formula, space group, case, method, result
Mg2LaPd2, I4/mmm, -, PBEsol, lowest zone-center optical phonon frequency (negative if imaginary) 76.76 cm⁻¹; phonon contribution to the basal-plane electrical resistivity at 300 K 14.76 μΩ·cm; phonon-induced electrical resistivity in the c direction at 300 K 14.44 μΩ·cm; e-ph coupling constant 0.283; electronic mean free path ℓ at 300 K 10.32 nm
Ag2GeTe2Se, Cmc21, on the lattice of Ag2GeTe2S, MACE-MPA-0 (machine-learned potential), lowest zone-center optical phonon frequency (negative if imaginary) 17.74 cm⁻¹
NaTlInNbTe4, I222, -, PBEsol, lowest zone-center optical phonon frequency (negative if imaginary) 26.34 cm⁻¹
K2AgIrCl6, P-3m1, +0.5% uniaxial strain along [1-100], Hartree-Fock, lowest zone-center optical phonon frequency (negative if imaginary) -47.40 cm⁻¹